DFT results

Q: What does r²SCAN give for trigonal TlNiAlF6 (space group P312) (remark: doubtful: two programs disagree under PBEsol)?
A: The computed VBM–CBM gap is 3.39 eV.

Q: What does GGA-PBEsol give for orthorhombic Ni3GeS4 (space group Pmm2)?
A: The Debye temperature (elastic) is 296.6 K.

Task: estimate the r²SCAN result for Mg3Zn3S4Se2 (space group P3m1) (-2% uniaxial strain along [1-100]).
Answer: computed direct band gap 2.511 eV

Task: estimate the HSE result for LaRu2Si2 (space group I4/mmm).
Answer: DOS near E_F (about ±0.2 eV) 0.297 states/eV per atom

Q: What does DD-PBE0 give for orthorhombic BrF5 (bromine pentafluoride) (space group Cmc21)?
A: The computed direct band gap is 8.429 eV.

Task: estimate the vdW-DF-C09 result for monoclinic CF4 (carbon tetrafluoride) (space group C2/c) (under 4 GPa pressure).
Answer: lowest ω_opt(Γ) (< 0 if imaginary) 86.75 cm⁻¹

Q: What does DFT-LDA give for rhombohedral S (space group R-3) (-2.25% biaxial strain in the (11-20) plane)?
A: The threshold energy for strong absorption (10 per micrometer) is 2.868 eV, the R at 589 nm is 22.41 %, the n(589 nm) is 2.798, the extinction coefficient at 589 nm is 0.019, the n(193 nm) is 1.816 and the extinction coefficient at 193 nm is 0.517.
Measurements on unstrained S (orthorhombic, Fddd) find a refractive index of 2.04 (at 589 nm, single value).

Task: estimate the LDA+U result for CrHfF6 (space group I4/mmm) (spins ferromagnetic).
Answer: volume per atom 16.5 A^3/atom

Q: What does GGA-PBEsol give for tetragonal Cu2CdGeTe4 (space group I-42m) (+1.2% isotropic strain within the (001) plane)?
A: The volume per atom is 28.1 A^3/atom.

Q: What does r²SCAN give for tetragonal TiCoCu (space group I4mm)?
A: The DOS near E_F (about ±0.2 eV) is 0.601 states/eV per atom, the mean magnitude of the group velocity on the Fermi surface is 2.770 10⁵ m/s, the spin polarization near the Fermi level is -47.02 % and the largest atomic spin magnetic moment is 1.286 μB.

Task: estimate the HSE result for trigonal Li3YAs2 (space group P-3m1).
Answer: Debye temperature (elastic) 438.1 K

Task: estimate the SevenNet-0 (machine-learned potential) result for TiMoInC (space group P63mc).
Answer: C44 55.55 GPa, Poisson's ratio (Voigt–Reuss–Hill average) 0.331, isotropic aggregate V_P 5.627 km/s, polycrystalline shear wave velocity 2.827 km/s and Debye temperature (elastic) 382.4 K